Calculated properties

the reaction CoH(PF3)4* → Co(PF3)4* + H* on Si-terminated CoSi2(111) precovered with 8.1 H per nm², 1.49 nm² cell
functional: rev-vdW-DF2
remark: the layer has a lower arrangement that the search missed
Co-H bond length in the transition state (breaking bond): 1.88 Å
imaginary frequency of the transition state (magnitude, rigid slab): 485 cm-1
net Bader charge on the adsorbate in the activated complex: -0.56 e
zero-point energy correction to the forward activation energy: -0.13 eV